V_O–2H complex near the interface of a-HfO2 on a-InGa3Zn2O8 (0.1 Å into the amorphous HfO2 from interface 2) was studied in r2SCAN meta-GGA (remark: one site in one model; one charge is only metastable; the glass itself may hold the carrier; the passivant doesn't stay bonded at the defect; includes a wider rearrangement of the stack; the same calculation in HSE06 missed its lab check), where its +4/+2 trap level above the valence band edge of amorphous InGa3Zn2O8 equals 2.00 eV.
V_O near the a-Al2O3/a-InGa3Zn2O8 interface (0.7 Å into the amorphous Al2O3 from interface 1) was studied in TASK (remark: one site in one model; one charge is only metastable; the same calculation in HSE06 missed its lab check), where its +1/0 trap level above the valence band edge of amorphous InGa3Zn2O8 equals 2.75 eV.